Calculated properties

At the RPBE//rev-vdW-DF2 level, the reaction Ru(hfac)2(CO)2* → Ru(hfac)2(CO)* + CO* on Ru(0001) precovered with 0.6 hfac per nm² (1.59 nm² cell, hfac: hexafluoroacetylacetonate) (remark: the top lies below the separated reactants or products) shows an E<sub>TS</sub>(covered) − E<sub>TS</sub>(clean), both relative to the gas phase of 0.43 eV.
According to optB88-vdW//rev-vdW-DF2, the elementary step CH<sub>3</sub>CH<sub>2</sub>OH* → CH<sub>2</sub>CH<sub>2</sub>OH* + H* on Cl-covered Mo(110) with 8.9 preadsorbed Cl atoms per nm² (surface cell area 1.12 nm²) (remark: the same calculation in rev-vdW-DF2 missed its lab check on clean surfaces' barriers; the layer rearranges into a higher form than its reference, and a lower one may exist; it binds differently on the clean surface) has an E<sub>TS</sub>(covered) − E<sub>TS</sub>(clean), both relative to the gas phase of 1.80 eV.